{"formula": "tetragonal BFe2", "sg": "#140", "case": "(100) surface plane, outermost layer B, subsurface Fe and, on the other side, outermost layer Fe, subsurface Fe", "xc": "r²SCAN", "averaged surface energy E_surf [J m-2]": 3.25, "isotropic part of the mean tensile surface stress [N/m]": 3.4}
{"formula": "MoMnAs2", "sg": "Pmn21", "case": "(011) surface, ending in As over As and 2 Mn and, on the other side, ending in As over As and 2 Mo", "xc": "r²SCAN", "averaged surface energy E_surf [J m-2]": 1.12, "isotropic part of the mean tensile surface stress [N/m]": 2.1}
{"formula": "MgS", "sg": "F-43m", "case": "(210) surface, ending in half a plane of Mg over S", "xc": "r²SCAN", "averaged surface energy E_surf [J m-2]": 0.93, "ESS − EV (filled surface states) [eV]": 0.73, "energy of the lowest unoccupied surface state below the CBM [eV]": 0.18, "isotropic part of the mean tensile surface stress [N/m]": 0.4}
{"formula": "YSc5N6 (yttrium scandium nitride)", "sg": "#12", "case": "(111) surface plane, outermost layer YScN2, subsurface Sc2N2 and, on the other side, outermost layer Sc2N2, subsurface Sc2N2", "xc": "r²SCAN", "averaged surface energy E_surf [J m-2]": 1.92, "isotropic part of the mean tensile surface stress [N/m]": 0.8}
{"formula": "SrTiPt2Al intermetallic", "sg": "#119", "case": "(103) surface plane, outermost layer Ti, subsurface Pt and, on the other side, outermost layer Al, subsurface Pt", "xc": "r²SCAN", "averaged surface energy E_surf [J m-2]": 1.22, "isotropic part of the mean tensile surface stress [N/m]": 0.7}
{"formula": "ThB4 (thorium boride)", "sg": "#127", "case": "(110) surface plane, outermost layer B, subsurface 2 B and, on the other side, outermost layer Th2B2, subsurface B", "xc": "r²SCAN", "averaged surface energy E_surf [J m-2]": 2.40, "isotropic part of the mean tensile surface stress [N/m]": 1.1}
{"formula": "Sc2MgTi", "sg": "P4/mmm", "case": "(101) surface, ending in Sc over Mg and, on the other side, ending in Ti over Sc", "xc": "r²SCAN", "averaged surface energy E_surf [J m-2]": 1.37, "isotropic part of the mean tensile surface stress [N/m]": 0.9}
{"formula": "Bi2NiTiO6", "sg": "R3", "case": "(10-14) surface, ending in O over 2 O", "xc": "r2SCAN+U", "averaged surface energy E_surf [J m-2]": 0.94, "isotropic part of the mean tensile surface stress [N/m]": 0.1}
{"formula": "Er5Mg24 intermetallic", "sg": "#217", "case": "(211) surface plane, outermost layer Mg, subsurface 2 Mg and, on the other side, outermost layer Mg, subsurface 2 Mg and 2 Mg", "xc": "r²SCAN", "averaged surface energy E_surf [J m-2]": 0.93, "isotropic part of the mean tensile surface stress [N/m]": 0.7}
{"formula": "L21 InPt2Sc", "case": "(100) surface plane, outermost layer ScIn, subsurface 2 Pt and, on the other side, outermost layer 2 Pt, subsurface ScIn", "xc": "r²SCAN", "averaged surface energy E_surf [J m-2]": 1.69, "isotropic part of the mean tensile surface stress [N/m]": 1.9}
{"formula": "NdAuIn intermetallic", "sg": "#189", "case": "(0001) surface plane, outermost layer Au2In3, subsurface Nd3Au and, on the other side, outermost layer Nd3Au, subsurface Au2In3", "xc": "r²SCAN", "averaged surface energy E_surf [J m-2]": 1.22, "isotropic part of the mean tensile surface stress [N/m]": 0.8}
{"formula": "Ti3AuH3 (titanium gold hydride)", "sg": "#223", "case": "(110) surface plane, outermost layer Au, subsurface TiH and, on the other side, outermost layer TiH, subsurface TiH and TiH", "xc": "r²SCAN", "averaged surface energy E_surf [J m-2]": 2.09, "isotropic part of the mean tensile surface stress [N/m]": 1.3}
{"formula": "SrRu3O12", "sg": "R3c", "case": "(01-12) surface, ending in O over O and Ru", "xc": "r²SCAN", "averaged surface energy E_surf [J m-2]": 0.081, "isotropic part of the mean tensile surface stress [N/m]": 0.1}
{"formula": "C14 Al2Zr", "case": "(10-11) surface plane, outermost layer 2 Al, subsurface Al and, on the other side, outermost layer Zr, subsurface ZrAl", "xc": "r²SCAN", "averaged surface energy E_surf [J m-2]": 1.83, "isotropic part of the mean tensile surface stress [N/m]": 2.4}
{"formula": "Ca3IrO6 (calcium iridium oxide)", "sg": "#148", "case": "(11-20) surface plane, outermost layer half a plane of O, subsurface Ca, 2 O, Ca, 2 O, 2 Ir, 2 O, Ca, 2 O, Ca, 2 O and 2 Ca and, on the other side, outermost layer half a plane of O, subsurface 2 Ca, 2 O and Ca", "xc": "r²SCAN", "averaged surface energy E_surf [J m-2]": 1.08, "ESS − EV (filled surface states) [eV]": 0.49, "isotropic part of the mean tensile surface stress [N/m]": 0.3}
{"formula": "Ag2CuPSe4", "sg": "#82", "case": "(110) surface plane, outermost layer Se, subsurface AgP and, on the other side, outermost layer Se, subsurface AgCu", "xc": "r²SCAN", "averaged surface energy E_surf [J m-2]": 0.38, "isotropic part of the mean tensile surface stress [N/m]": 1.0}
{"formula": "BeGe2N4Zn", "sg": "#82", "case": "(101) surface plane, outermost layer half a plane of Zn, subsurface N", "xc": "r²SCAN", "averaged surface energy E_surf [J m-2]": 2.63, "isotropic part of the mean tensile surface stress [N/m]": 0.3}
{"formula": "Cd4ZnTe5 (cadmium zinc telluride)", "sg": "#160", "case": "(01-120) surface plane, outermost layer Cd4ZnTe5, subsurface Cd4ZnTe5", "xc": "r2SCAN+rVV10", "averaged surface energy E_surf [J m-2]": 0.37, "isotropic part of the mean tensile surface stress [N/m]": 0.3}
{"formula": "Hf3TiSi4 (hafnium titanium silicide)", "sg": "#6", "case": "(100) surface plane, outermost layer HfSi, subsurface HfSi and TiSi and, on the other side, outermost layer Hf, subsurface Si", "xc": "r²SCAN", "averaged surface energy E_surf [J m-2]": 2.00, "isotropic part of the mean tensile surface stress [N/m]": 1.3}
{"formula": "AgCuGeHgTe4", "sg": "#82", "case": "(101) surface plane, outermost layer half a plane of Te, subsurface Hg and, on the other side, outermost layer half a plane of Te, subsurface Ag", "xc": "r2SCAN+rVV10", "averaged surface energy E_surf [J m-2]": 0.50, "isotropic part of the mean tensile surface stress [N/m]": 0.6}
{"formula": "CuO6Se2Sr", "sg": "#15", "case": "(201) surface plane, outermost layer half a plane of Sr, subsurface SeO", "xc": "r²SCAN", "averaged surface energy E_surf [J m-2]": 0.34, "ESS − EV (filled surface states) [eV]": 0.36, "isotropic part of the mean tensile surface stress [N/m]": -0.2}
{"formula": "NiPt intermetallic", "sg": "#166", "case": "(0001) surface plane, outermost layer Pt, subsurface Ni and, on the other side, outermost layer Ni, subsurface Pt", "xc": "r²SCAN", "averaged surface energy E_surf [J m-2]": 1.90, "isotropic part of the mean tensile surface stress [N/m]": 2.3}
{"formula": "Cu3AsSe2S2", "sg": "Fmm2", "case": "(001) surface, ending in half a plane of Se over As and, on the other side, ending in half a plane of Se over 2 Cu", "xc": "r²SCAN", "averaged surface energy E_surf [J m-2]": 0.49, "isotropic part of the mean tensile surface stress [N/m]": 0.6}
{"formula": "Cu2HgSnS4 (copper mercury tin sulfide)", "sg": "#121", "case": "(110) surface plane, outermost layer HgSnS2, subsurface S and, on the other side, outermost layer Cu2S2, subsurface HgSnS2", "xc": "r²SCAN", "averaged surface energy E_surf [J m-2]": 0.45, "isotropic part of the mean tensile surface stress [N/m]": 0.5}
{"formula": "CaNi2Si2 (calcium nickel silicide)", "sg": "#139", "case": "(001) surface plane, outermost layer Si, subsurface 2 Ni and, on the other side, outermost layer Ca, subsurface Si", "xc": "r²SCAN", "averaged surface energy E_surf [J m-2]": 1.41, "isotropic part of the mean tensile surface stress [N/m]": 0.2}
{"formula": "AgAlSeTe", "sg": "#24", "case": "(011) surface plane, outermost layer Ag, subsurface Te and, on the other side, outermost layer Se, subsurface Al", "xc": "r2SCAN+rVV10", "averaged surface energy E_surf [J m-2]": 0.43, "isotropic part of the mean tensile surface stress [N/m]": 0.2}
{"formula": "BiHgN (bismuth mercury nitride)", "sg": "#2", "case": "(011) surface plane, outermost layer 0.5 Hg (out of BiHg), subsurface N and, on the other side, outermost layer BiHg0.5 (out of BiHg), subsurface Hg", "xc": "r2SCAN+rVV10", "averaged surface energy E_surf [J m-2]": 0.21, "isotropic part of the mean tensile surface stress [N/m]": 0.1}
{"formula": "ErCu2Si2 (erbium copper silicide)", "sg": "#139", "case": "(101) surface plane, outermost layer Er, subsurface Cu and, on the other side, outermost layer Cu, subsurface Si", "xc": "r²SCAN", "averaged surface energy E_surf [J m-2]": 1.82, "isotropic part of the mean tensile surface stress [N/m]": 0.7}
{"formula": "ScTiFe4 intermetallic", "sg": "#216", "case": "(100) surface plane, outermost layer half a plane of Sc, subsurface 2 Fe", "xc": "r²SCAN", "averaged surface energy E_surf [J m-2]": 2.42, "isotropic part of the mean tensile surface stress [N/m]": 1.7}
{"formula": "Mo2Si (molybdenum silicide)", "sg": "#140", "case": "(110) surface plane, outermost layer half a plane of Mo, subsurface 2 Si and, on the other side, outermost layer half a plane of Mo, subsurface 2 Mo", "xc": "r²SCAN", "averaged surface energy E_surf [J m-2]": 2.90, "isotropic part of the mean tensile surface stress [N/m]": 2.9}
{"formula": "beta-AgGaO2", "case": "(110) surface plane, outermost layer Ag, subsurface Ag and O and, on the other side, outermost layer O, subsurface Ga and O", "xc": "r²SCAN", "averaged surface energy E_surf [J m-2]": 0.93, "ESS − EV (filled surface states) [eV]": 0.49, "isotropic part of the mean tensile surface stress [N/m]": -0.3}
{"formula": "Y3Mg3Ir2Pt intermetallic", "sg": "#189", "case": "(0001) surface plane, outermost layer Mg3Ir2, subsurface Y3Pt and, on the other side, outermost layer Y3Pt, subsurface Mg3Ir2", "xc": "r²SCAN", "averaged surface energy E_surf [J m-2]": 1.33, "isotropic part of the mean tensile surface stress [N/m]": 1.1}